First-principles data

| compound | system | theory | remark | result |
|---|---|---|---|---|
| OH-terminated amorphous HfO2 (6.7 OH nm⁻²) | bis(ethylcyclopentadienyl)ruthenium adsorbed on a full inhibitor layer of butanethiol (bound by BuSH + OH* → C4H9S* + H2O; 3.3 per nm²), less one molecule per cell,, 1.19 nm² supercell | r²SCAN+rVV10 | one patch of a glass that a learned potential made | shortest distance from the molecule's Ru to the surface's H 2.86 Å; height of the precursor's Ru above the undisturbed layer's top heavy atom 0.0 Å; net Bader charge of the adsorbed molecule 0.02 e |
| amorphous TiO2 with 4.1 OH per nm² | bis(ethylcyclopentadienyl)ruthenium adsorbed, 1.46 nm² cell | r²SCAN+rVV10 | one patch of a glass that a learned potential made | shortest distance from the molecule's Ru to the surface's H 2.48 Å; net Bader charge of the adsorbed molecule 0.11 e |
| OH-terminated amorphous Ta2O5 (4.7 OH nm⁻²) | bis(cyclopentadienyl)ruthenium adsorbed, 1.27 nm² supercell | r²SCAN+rVV10 | one patch of a glass that a learned potential made; the slab has a lower form | shortest distance from the molecule's Ru to the surface's H 2.58 Å; net Bader charge of the adsorbed molecule 0.07 e |
| OH-terminated amorphous InGaZnO4 (6.9 OH nm⁻²) | bis(ethylcyclopentadienyl)ruthenium adsorbed, 1.16 nm² supercell | r²SCAN+rVV10 | crowded by its periodic images; one patch of a glass that a learned potential made; the slab has a lower form | shortest distance from the molecule's Ru to the surface's H 2.56 Å; net Bader charge of the adsorbed molecule 0.05 e |
| amorphous Si3N4 with 4.3 NH2 and 4.3 NH per nm² | (benzene)(1,3-cyclohexadiene)ruthenium adsorbed, 1.16 nm² cell | r²SCAN+rVV10 | one patch of a glass that a learned potential made; the slab has a lower form | shortest distance from the molecule's Ru to the surface's H 2.95 Å; net Bader charge of the adsorbed molecule -0.02 e |
| amorphous Si2N2O with 1.7 NH2, 3.4 OH and 3.4 NH per nm² | bis(ethylcyclopentadienyl)ruthenium adsorbed, 1.18 nm² cell | r²SCAN+rVV10 | one patch of a glass that a learned potential made; the slab has a lower form | shortest distance from the molecule's Ru to the surface's H 2.87 Å; net Bader charge of the adsorbed molecule 0.04 e |
| OH-terminated amorphous Al2O3 (7.2 OH nm⁻²) | (2,4-dimethylpentadienyl)(ethylcyclopentadienyl)ruthenium adsorbed, 1.11 nm² supercell | r²SCAN+rVV10 | one patch of a glass that a learned potential made; the slab has a lower form | shortest distance from the molecule's Ru to the surface's H 2.50 Å; net Bader charge of the adsorbed molecule 0.05 e |